Calculated properties

spinel In2CdSe4 [Fd-3m], neutral V_Cd center, 28-atom host supercell, chemical potentials taken from the elemental phases by PET-OMat-S (machine-learned potential) -> defect formation energy 2.66 eV
Cu3PS4 [Pmn21], Cr substituting for Cu (site 1 of 2), 8.33% Cr by DFT-PBEsol -> total spin moment m_s of the cell 5 μB, largest atomic spin magnetic moment 3.516 μB
Ag2AuPt [P-6m2] by DFT-r2SCAN -> electronic density of states near the Fermi level (within about 0.2 eV) 0.328 states/eV per atom, mean Fermi speed 9.857 10⁵ m/s
Al2Pd4Mg3 [P-3m1], neutral V_Mg center (8-fold site), 36 atoms/cell by DFT-PBEsol -> electronic density of states near the Fermi level (within about 0.4 eV) 0.390 states/eV per atom
VTi2Se6 [C2/m], atomically thin sheet, 2 layers thick by rVV10 -> electronic density of states near the Fermi level (within about 0.2 eV) 0.517 states/eV per atom, spin polarisation near the Fermi level 64.38 %, largest atomic spin magnetic moment 1.117 μB
Sc3Se2S2 [C2/m], (001) surface, 19.1 Å film by mTASK -> electronic density of states near the Fermi level (within about 0.2 eV) 0.285 states/eV per atom
AlSbO4 [Pnc2] by DFT-PBEsol -> average electron effective mass 0.29 mₑ
Zr2HfSe2Te4 [Cm] by r2SCAN+D3(BJ) -> electronic density of states near the Fermi level (within about 0.4 eV) 0.203 states/eV per atom
Al3RhIr2 [P4/mmm], neutral V_Rh center, 24 atoms/cell by OFR2 -> electronic density of states near the Fermi level (within about 0.4 eV) 0.245 states/eV per atom
alpha-PbO [P4/nmm], Mo substituting for Pb, 1 in 16 by rVV10 (remark: doubtful: the moment doesn't fit the electron count, so bands are partly filled on this k-mesh) -> total spin moment m_s of the cell 1.852 μB, largest atomic spin magnetic moment 0.874 μB
Ta3W4Cr [P4/mmm], Mo substituting for Cr, 1 in 4 by DFT-r2SCAN -> electronic density of states near the Fermi level (within about 0.4 eV) 0.548 states/eV per atom
In2Ni4Sr(101) surface [I4/mcm], 8.3 Å thin film by r2SCAN+rVV10 (remark: doubtful: it includes the strain energy of another functional's geometry) -> surface energy 1.39 J/m²
CrV(111) surface [Fd-3m], 13.3 Å thin film by MS-B86bl (remark: doubtful: it includes the strain energy of another functional's geometry) -> surface energy 3.32 J/m²
BaAuIn3 [I4mm] by DFT-r2SCAN -> ΔE_f -0.61 eV atom⁻¹
SnPbS2 [P3m1], neutral H_i center, 36 atoms/cell by DFT (LDA) -> electronic density of states near the Fermi level (within about 0.4 eV) 0.163 states/eV per atom
InSc2N3 [P4/mmm], neutral V_In center, 48-atom host supercell, chemical potentials taken from the elemental phases by SevenNet-0 (machine-learned potential) -> defect formation energy 2.16 eV
CoRu4Mo [P-6m2] by PET-OMat-S (machine-learned potential) -> elastic stiffness coefficient c44 123.0 GPa, ν_VRH 0.285, longitudinal sound velocity v_l (polycrystalline) 6.135 km s⁻¹, transverse acoustic velocity v_T in polycrystalline form 3.365 km s⁻¹, θ_D^el 467.2 K
CaRu2Ga3 [Cmcm], (110) surface, 6.0 Å film by DFT-HSE06 -> electronic density of states near the Fermi level (within about 0.2 eV) 0.529 states/eV per atom
Bi2AgO3F(010) surface [P21/m], 8.9 Å thin film by HSEsol+SOC (remark: doubtful: it includes the strain energy of another functional's geometry) -> surface energy 0.35 J/m²
NbZr4N4(100) surface [I4/m], 10.6 Å thin film by DFT-HSE06 -> calculated energy gap 0.00 eV
BiIn4AuNi6 [P-6m2], Cd_In center (site 2 of 3), 1 out of 12 by r2SCAN+SOC -> electronic density of states near the Fermi level (within about 0.4 eV) 0.554 states/eV per atom
Zr3NbC2N2 [R-3m], (11-20) surface, 6.4 Å film by DFT-r2SCAN -> electronic density of states near the Fermi level (within about 0.2 eV) 0.450 states/eV per atom
Au5Ag4Al [P4/mmm], (110) surface, 4.2 Å film by DFT (LDA) (remark: doubtful: it includes the strain energy of another functional's geometry) -> surface energy 1.57 J/m²
CrPS4 [C2/m], sheet, 1 layer by rev-vdW-DF2 -> electron affinity 5.18 eV